DFT results

Sr2Rh3PdAs4 (space group #115) | r²SCAN | mean Bader basin volume V_Bader of Sr: 17.5 Å^3 | mean Bader basin volume V_Bader of Rh: 19.5 Å^3 | mean Bader basin volume V_Bader of Pd: 19.2 Å^3 | mean Bader basin volume V_Bader of As: 19.5 Å^3
Cs2VO(P2O7) (space group Pnma) | r²SCAN+U | mean Bader basin volume V_Bader of Cs: 37.1 Å^3 | mean Bader basin volume V_Bader of V: 8.2 Å^3 | mean Bader basin volume V_Bader of P: 2.9 Å^3 | mean Bader basin volume V_Bader of O: 17.4 Å^3
Rb5AuSb2 (space group R-3m) | r²SCAN+rVV10 | mean Bader basin volume V_Bader of Rb: 31.9 Å^3 | mean Bader basin volume V_Bader of Au: 39.6 Å^3 | mean Bader basin volume V_Bader of Sb: 59.5 Å^3
YCo3H2 (space group R-3m) | r²SCAN | mean Bader basin volume V_Bader of Y: 14.1 Å^3 | mean Bader basin volume V_Bader of Co: 13.3 Å^3 | mean Bader basin volume V_Bader of H: 5.3 Å^3